First-principles data

formula  space group  case  functional  remark  result
Ba2 Fe1 Nb1 O6  P4/mmm  V_O^{0} center (next to 2 Nb), 30-atom cell  PBEsol  not the ground state  DOS near EF (about ±0.4 eV) 0.280 states/eV per atom; DOS spin polarization near EF -43.66 %; total spin magnetic moment of the cell 11.46 μB; largest atomic spin magnetic moment 3.181 μB
Al2 Ga3 In1 N6  P3m1  -  TPSS  -  calculated maximum bandgap in the neighbourhood of the Fermi energy 1.133 eV; calculated HOMO-LUMO gap 1.133 eV
Hf1 O6 Sr2 Ti1  I4/m  N_O center (6-fold site), 1 in 18  SevenNet-0+D3(BJ) (machine-learned potential)  -  substitution energy 4.87 eV
LiAlO2  P41212  Co substituting for Al, 1 in 8  WC  -  calculated maximum bandgap in the neighbourhood of the Fermi energy 1.482 eV; calculated HOMO-LUMO gap 0.041 eV
β-BiF3  -  -  HSE06  -  calculated Eg 5.95 eV
Al1 N4 Sc3  I4/mmm  -  PBEsol  -  calculated maximum bandgap in the neighbourhood of the Fermi energy 0.289 eV; calculated HOMO-LUMO gap 0.289 eV
Pt2 S1 Se3  P3m1  -  PBE+D3(BJ)  -  DOS near EF (about ±0.4 eV) 0.235 states/eV per atom
Ge1 Hf2 O8 Sn1  I-4m2  -  HSE06@PBE  -  calculated Eg 4.79 eV